Simulation summary

According to DFT (PBE), the orthorhombic FeAlF5(100) surface [Immm] (9.0 Å film) (remark: doubtful: the gap is so narrow that the bands may be crossed or inverted) has a calculated band gap of 0.0 eV. According to DFT (LDA), orthorhombic PbSn3O4 [Amm2] has a volume of 17 Å³ per atom. According to PBE+D3(BJ), monoclinic H16AsP3F4 [Cm] has a calculated band gap of 5.1 eV. According to PBE+D3(BJ), the (110) surface of zinc-blende CdSe [F-43m] (10.7 Å film) has an ionization potential (IP) of 5.6 eV. In experiments on CdSe (wurtzite, P63mc), the ionisation energy is 6.62 eV ((110) face, photothreshold). At the PET-OMat-S (machine-learned potential) level, Sb3As [R3m] shows a volume of 29 Å³ per atom. According to MACE-MPA-0 (machine-learned potential), Zn substituting for Al in TaOs2Al [Fm-3m] (1 in 8) has an energy of substitution of 1.6 eV. According to DFT (LDA), a neutral Co antisite on the Ti site (Co_Ti) in cubic Ti4Co7Ge6 [Im-3m] (34-atom cell) has a mean outward relaxation of the nearest neighbours around the defect of -0.057 Å and a greatest distance moved by any host atom of 0.113 Å. At the DFT (PBE) level, N substituting for O in rutile TiO2 [P42/mnm] (1 in 16) shows a net spin magnetisation per cell of 1 μ_B and a largest atomic spin magnetic moment of 0.800 μ_B. According to DFT (PBE), rhombohedral Ga3FeO6 [R3] has a largest atomic spin magnetic moment of 3.962 μ_B. According to DFT (PBEsol), the cubic VNiSi(110) surface [F-43m] (3.8 Å film) has a largest atomic spin magnetic moment of 0.866 μ_B. At the optB88-vdW level, the eta-AuSn4(001) surface [Ccce] (13.0 Å film) shows an E_surf of 0.5 J/m2. According to DFT (PBEsol), the Au(111) surface (7.1 Å film) has an electronic density of states near the Fermi level (within about 0.2 eV) of 0.318 states/eV per atom.